First-principles data

formula & space group & system & functional & remark & result \\
\hline
monoclinic hafnium oxide & P2$_1$/c, No. 14 & complex of lanthanum substituting for hafnium and carbon substituting for oxygen (La$_{\mathrm{Hf}}$–C$_{\mathrm{O}}$), O site, CN = 4 (Hf), d$_{avg}$ = 2.20 Å, M = 0 μB (q = -1), 1 μB (q = -2), metastable at q = -1 & DD-r2SCAN & a lower electronic state was found; such barriers missed their lab check, and real ones can be far lower & E$_b$,n (classical, CC diagram, q = -1 before capture) 2.14 eV; Marcus barrier for electron capture in charge state -1 2.09 eV \\
SiO$_2$(0001) (α-quartz, bare, siloxane termination) & - & reaction WF6 → WF5* + F* (dissociative adsorption), cell area 1.44 nm² & r2SCAN+rVV10 & so low a frequency is only rough & lower limit for the imaginary reaction-coordinate frequency of the activated complex 102 cm-1 \\
Ti$_2$CN & I4$_1$/amd, No. 141 & chlorine at an interstitial site (Cl$_{\mathrm{i}}$), Cl kicks out one C and occupies its site, Cl$_2$ partial pressure of 1 bar, neglecting compound formation & PBEsol on rescaled r2SCAN geometries & not checked against measurements; the lowest interstitial has a host atom off its site, which may take a high barrier to reach; in the undisturbed crystal it would dissolve less, bind to vacancies much more strongly and perhaps move faster; the small cell strains the interstitial, raising its energy & common logarithm of the equilibrium Cl-to-host atom ratio in solid solution at 100 °C -86.1; common logarithm of the equilibrium Cl-to-host atom ratio in solid solution at 400 °C -49.8; common logarithm of the equilibrium Cl-to-host atom ratio in solid solution at 800 °C -32.9 \\
rock-salt magnesium oxide & - & complex of hydrogen at an interstitial site and aluminum substituting for magnesium (H$_{\mathrm{i}}$–Al$_{\mathrm{Mg}}$), charge 0, Cs symmetry, local vibrational mode: the 2nd highest of 4 & PBEsol at r2SCAN's lattice & - & harmonic frequency calculated in the 78-atom host supercell with one k-point 1678 cm-1 \\